Computed values

compound; space group; method; remark; result
monoclinic Sr2MgAlN3; #15; r²SCAN; -; formation enthalpy -1.0 eV per atom
monoclinic CuCd3O4; #6; r2SCAN+U; the magnetic order is undecided; "maximum magnetic moment on an individual atom 0.69 μB; magnetization 0.10 T; E(lowest non-FM order) − E(FM) 0.0 meV per magnetic atom"
monoclinic AuSbO4; #15; r²SCAN; -; formation enthalpy -0.8 eV per atom
rhombohedral Co3MoN4; #160; r2SCAN+DMFT at 600 K with a fixed double counting; -; relative DMFT spectral weight of the magnetic ions at the poorer gap edge (taken as 0 for no gap or a gap set by a wide band) 0.00 %
monoclinic Lu2RuO6; #13; r²SCAN; -; net magnetic moment μ 0.0 μB per atom
hexagonal AgTiO2; #194; r2SCAN+U; -; "ρ 5.29 g/cm^3; decomposition energy (negative if stable) 290 meV/atom; density of states at the Fermi energy 0.31 per eV per atom"
monoclinic PdZrF8; #7; r2SCAN+rVV10; -; net magnetic moment μ 0.0 μB per atom
monoclinic Na2Mg3Pb2; #12; G₀W₀@HSE06 with spin-orbit coupling; -; "E_inv (G0W0, negative for inverted bands) -0.48 eV; class margin from G₀W₀ quasiparticle energies 0.48 eV; lasting inversion energy from one-shot GW -0.48 eV"
monoclinic LiBe4P3; #8; r²SCAN; -; net magnetic moment μ 0.0 μB per atom
tetragonal ThVO4; #141; HSE06; -; computed bandgap energy 2.5 eV
tetragonal MgAl2Se4; #111; AFQMC on cohesion (with the RPA's size correction); -; "E_coh (AFQMC) 3.73 eV per atom; correlation fraction of the cohesive energy (E_coh^corr/E_coh) 36 %"
trigonal Cd2Ti4N3; #164; r²SCAN; -; "ρ 6.64 g/cm^3; decomposition energy (negative if stable) 20 meV/atom; E_coh per atom 5.28 eV per atom; density of states at the Fermi energy 0.55 per eV per atom"